| formula | symmetry | theory | volume [Å³ per atom] |
|---|---|---|---|
| SrMn2P2 | P-3m1 | PBE | 19.8 |